Simulation summary

formula	method	relative permittivity εr (electronic contribution, averaged over directions)	polarization-averaged long-wavelength refractive index	experiment
β-Zn3As2O6	r2SCAN	3.252	1.803	Zn3As2O6 (reinerite, Pbam): refractive index = 1.74 (at 589 nm, least principal value)